gas-phase dissociative ionization e⁻ + ZnMe2(NCMe) → ZnMe(NCMe) + CH3⁺ + 2 e⁻, NCMe: acetonitrile by B2GP-PLYP-D3(BJ)//ωB97X-D3(BJ) (remark: not checked against measurements) → 0 K thermochemical limit for the reaction 12.86 eV
the gas-phase ion-pair formation e⁻ + C3F6 → CF3CCF2⁺ (rearranged) + F⁻ + e⁻, parent molecule: hexafluoropropene by r²SCAN-D4//ωB97X-D3(BJ) (remark: not checked against measurements) → 0 K thermochemical limit for the reaction 9.30 eV
the gas-phase dissociative ionization e⁻ + Ru(allyl)Cl(CO)2 → Ru(allyl)Cl(CO)⁺ + CO + 2 e⁻ by ωB97M-V//ωB97X-D3(BJ) (remark: not checked against measurements) → 0 K thermochemical limit for the reaction 9.28 eV
the gas-phase dissociative ionization e⁻ + EtCHO → CH2CHO⁺ (rearranged) + CH3 + 2 e⁻, parent molecule: propanal by B2GP-PLYP-D3(BJ)//ωB97X-D3(BJ) (remark: this method's mean absolute error is over its lab check's limit) → 0 K thermochemical limit for the reaction 12.57 eV
the gas-phase ion-pair formation e⁻ + BeCl2 → BeCl⁺ + Cl⁻ + e⁻ by ωB97M-V//ωB97X-D3(BJ) (remark: not checked against measurements) → 0 K thermochemical limit for the reaction 10.58 eV
gas-phase dissociative electron attachment e⁻ + SiMe2I → SiMeI + CH3⁻ by PBE0-D3(BJ)//ωB97X-D3(BJ) (remark: not checked against measurements) → 0 K thermochemical limit for the reaction 2.62 eV
electron-impact dissociative attachment of MoHF3 gas forming MoHF2 and F⁻ by B2GP-PLYP-D3(BJ)//ωB97X-D3(BJ) (remark: not checked against measurements) → 0 K thermochemical limit for the reaction 1.84 eV
electron-impact dissociative attachment of AsHBr2 gas forming AsBr2 and H⁻ by PBE0-D3(BJ)//ωB97X-D3(BJ) (remark: not checked against measurements) → 0 K thermochemical limit for the reaction 2.05 eV
gas-phase dissociative ionization e⁻ + GeMe(NH2) → Ge(NH2) + CH3⁺ + 2 e⁻ by r²SCAN-D4//ωB97X-D3(BJ) (remark: not checked against measurements) → 0 K thermochemical limit for the reaction 12.69 eV
gas-phase dissociative electron attachment e⁻ + SiH(NsBu2) → SiH⁻ + NsBu2 by PBE0-D3(BJ)//ωB97X-D3(BJ) (remark: not checked against measurements) → 0 K thermochemical limit for the reaction 2.51 eV
gas-phase dissociative electron attachment e⁻ + SiCl4(PMe3) → SiCl3(PMe3)⁻ (as loosely held pieces) + Cl by PBE0-D3(BJ)//ωB97X-D3(BJ) (remark: not checked against measurements) → 0 K thermochemical limit for the reaction 1.77 eV
gas-phase dissociative ionization e⁻ + SiH3(tBu) → SiH2(tBu) + H⁺ + 2 e⁻ by ωB97M-V//ωB97X-D3(BJ) (remark: not checked against measurements) → 0 K thermochemical limit for the reaction 17.42 eV
gas-phase dissociative electron attachment e⁻ + SiMe3(OAc) → SiMe3 + OAc⁻ by r²SCAN-D4//ωB97X-D3(BJ) (remark: not checked against measurements) → 0 K thermochemical limit for the reaction 1.93 eV
gas-phase dissociative ionization e⁻ + PdCp(OH) → PdCp + OH⁺ + 2 e⁻ by B2GP-PLYP-D3(BJ)//ωB97X-D3(BJ) (remark: not checked against measurements; a ground state's spin is unsure; a structure keeps a stray imaginary mode) → 0 K thermochemical limit for the reaction 15.63 eV
gas-phase dissociative ionization e⁻ + ZrPhCl3 → ZrPhCl2 + Cl⁺ + 2 e⁻ by ωB97M-V//ωB97X-D3(BJ) (remark: not checked against measurements) → 0 K thermochemical limit for the reaction 18.05 eV
gas-phase ion-pair formation e⁻ + ZnMe(OCH2CF3) → Zn(OCH2CF3)⁻ + CH3⁺ + e⁻ by B2GP-PLYP-D3(BJ)//ωB97X-D3(BJ) (remark: not checked against measurements) → 0 K thermochemical limit for the reaction 10.90 eV
the gas-phase dissociative ionization e⁻ + acnac → CH3CCHC(O)CH3⁺ + NMe + 2 e⁻, parent molecule: the neutral radical of the 4-methylamino-3-penten-2-onato ligand by PBE0-D3(BJ)//ωB97X-D3(BJ) (remark: not checked against measurements) → 0 K thermochemical limit for the reaction 11.51 eV
polar dissociation of an isolated CrS2 molecule to CrS⁺ and S⁻ by electron impact by ωB97M-V//ωB97X-D3(BJ) (remark: not checked against measurements; unsure, as CCSD(T) disagrees; spin-contaminated) → 0 K thermochemical limit for the reaction 8.58 eV
gas-phase dissociative electron attachment e⁻ + MeSH → CH2SH + H⁻, parent molecule: methanethiol by CCSD(T)//ωB97X-D3(BJ) (remark: not checked against measurements) → 0 K thermochemical limit for the reaction 3.30 eV
gas-phase dissociative ionization e⁻ + GeH3(OMe) → GeH3⁺ + OCH3 + 2 e⁻ by CCSD(T)//ωB97X-D3(BJ) (remark: not checked against measurements) → 0 K thermochemical limit for the reaction 11.75 eV
gas-phase ion-pair formation e⁻ + Sn(tBu)(NMe2)3 → Sn(NMe2)3⁻ + tBu⁺ + e⁻ by ωB97M-V//ωB97X-D3(BJ) (remark: not checked against measurements) → 0 K thermochemical limit for the reaction 6.60 eV
gas-phase dissociative electron attachment e⁻ + BH(NEt2) → BH⁻ + NEt2 by ωB97M-V//ωB97X-D3(BJ) (remark: not checked against measurements) → 0 K thermochemical limit for the reaction 4.38 eV
the gas-phase dissociative ionization e⁻ + YCl2Br → YCl2⁺ + Br + 2 e⁻ by PBE0-D3(BJ)//ωB97X-D3(BJ) (remark: not checked against measurements) → 0 K thermochemical limit for the reaction 11.18 eV
the gas-phase ion-pair formation e⁻ + VF → V⁺ + F⁻ + e⁻ by ωB97M-V//ωB97X-D3(BJ) (remark: not checked against measurements) → 0 K thermochemical limit for the reaction 8.84 eV
electron-impact dissociative attachment of ZnCl(NC4H8) gas forming Zn(NC4H8) and Cl⁻, ligand: pyrrolidino by ωB97M-V//ωB97X-D3(BJ) (remark: not checked against measurements) → 0 K thermochemical limit for the reaction 1.03 eV
gas-phase dissociative electron attachment e⁻ + YH(NHMe)2 → Y(NHMe)2⁻ + H by CCSD(T)//ωB97X-D3(BJ) (remark: not checked against measurements) → 0 K thermochemical limit for the reaction 2.10 eV
gas-phase dissociative ionization e⁻ + InH3(NCMe) → InH3 + MeCN⁺ + 2 e⁻, NCMe: acetonitrile by ωB97M-V//ωB97X-D3(BJ) (remark: not checked against measurements) → 0 K thermochemical limit for the reaction 12.39 eV
gas-phase ion-pair formation e⁻ + ZrCpF → ZrF⁺ + Cp⁻ + e⁻ by ωB97M-V//ωB97X-D3(BJ) (remark: not checked against measurements) → 0 K thermochemical limit for the reaction 9.54 eV
electron-impact dissociative attachment of RhCl2Br gas forming RhClBr and Cl⁻ by ωB97M-V//ωB97X-D3(BJ) (remark: not checked against measurements; a ground state's spin is unsure) → 0 K thermochemical limit for the reaction -1.56 eV
electron-impact fragmentation of MnI(CO)3 gas into the anion MnI(CO)2⁻ and the cation CO⁺ by ωB97M-V//ωB97X-D3(BJ) (remark: not checked against measurements; the double hybrid and the other functionals disagree; a ground state's spin is unsure; spin-contaminated) → 0 K thermochemical limit for the reaction 13.03 eV
gas-phase dissociative electron attachment e⁻ + nBuSH → CH2CH2SH + C2H5⁻, parent molecule: 1-butanethiol by ωB97M-V//ωB97X-D3(BJ) (remark: not checked against measurements) → 0 K thermochemical limit for the reaction 3.93 eV
gas-phase dissociative ionization e⁻ + GaH2(NEt2) → GaH2⁺ + NEt2 + 2 e⁻ by ωB97M-V//ωB97X-D3(BJ) (remark: not checked against measurements) → 0 K thermochemical limit for the reaction 10.31 eV